Task: estimate the PET-MAD-S 1.6+D3(BJ) (machine-learned potential) result for zirconium incorporated on the scandium sublattice (site 3 of 3) in InZn2Sc3O8 (Cm, No. 8) (1 of 6 replaced).
Answer: energy of substitution 0.98 eV

Q: What does DFT-PBEsol give for the (001) surface plane of face-centered cubic La (15.4 Å thick film)?
A: The surface energy γ is 0.82 J/m2.

Task: estimate the DFT-PBEsol result for a (0001)-oriented slab of TaGe2 (~9 Å thick, outermost Ta replaced by W) (remark: doubtful: the average over energy may be far from the value at the Fermi level itself, and can even change the other way).
Answer: density of states within about 0.2 eV of the Fermi energy 0.605 states/eV per atom

Task: estimate the rSCAN result for In2AsBr3 (P4/mmm, No. 123).
Answer: density of states within about 0.4 eV of the Fermi energy 0.445 states/eV per atom

Task: estimate the DFT-PBEsol result for the (100) surface plane of NiPtGeSi (Pmn21, No. 31) (3.5 Å thick film).
Answer: surface energy γ 1.41 J/m2

Q: What does DFT (LDA) give for cadmium incorporated on the thallium sublattice (next to 1 As and 3 P) in AlTlPAs (R3m, No. 160) (1 of 8 replaced) (remark: doubtful: it includes the strain energy of another functional's geometry)?
A: The energy of substitution is -0.28 eV.

Q: What does rev-vdW-DF2 give for CrSbS3 (P3m1, No. 156)?
A: The a-axis length is 3.781 Å, the c is 9.096 Å, the ρ is 3.979 g/cm³, the average nearest-neighbour interatomic distance is 2.414 Å and the average layer-to-layer distance is 9.096 Å.

Task: estimate the DFT-PBE result for Ga2AlSc3N6 (C2/m, No. 12).
Answer: heat of formation -1.10 eV/atom

Task: estimate the HSE06@PBE result for the (0001) surface plane of AlGaO3 (R-3, No. 148) (13.3 Å thick film).
Answer: E_vac − E_VBM 7.93 eV

Task: estimate the PBE+D3 result for silver incorporated on the zinc sublattice in Zn2SiO4 phase II (1 of 8 replaced) (remark: doubtful: it includes the strain energy of another functional's geometry).
Answer: energy of substitution 3.76 eV

Task: estimate the DFT (LDA) result for a 2D sheet of Sn3S2Se4 (R3, No. 146) (1 monolayer) (remark: doubtful).
Answer: electron affinity (EA) 5.56 eV

Q: What does DFT-PBEsol give for AlNbN2 (P-3m1, No. 164)?
A: The density of states within about 0.2 eV of the Fermi energy is 0.278 states/eV per atom.